Calculated properties

a mean-field microkinetic model on r²SCAN+rVV10//rev-vdW-DF2 (worse than guessing on published processes) gives the thermal Ni(dmap)2/(CH3)2NNH2 ALD process for Ni on Ni(111) (doses: 10 Pa for 2 s then 100 Pa for 10 s, with 5 s purges, dmap: 1-dimethylamino-2-propoxide) (remark: this model missed its lab check; the model has no sink for the precursor's carbon, so any that stays limits growth; no growth of Ni, with solid C favoured; that may be false, as this functional puts deposition too far uphill) a net Ni gain per ALD cycle at a substrate temperature of 100 °C of 0.00 atoms/nm², a net Ni gain per ALD cycle at a substrate temperature of 200 °C of 0.00 atoms/nm², a net Ni gain per ALD cycle at a substrate temperature of 300 °C of 0.0067 atoms/nm² and a net Ni gain per ALD cycle at a substrate temperature of 400 °C of 0.074 atoms/nm².